First-principles data

At the r2SCAN meta-GGA level, RbNaPb2Sb2 [Cm] shows a volume per atom of 37 Å³ per atom.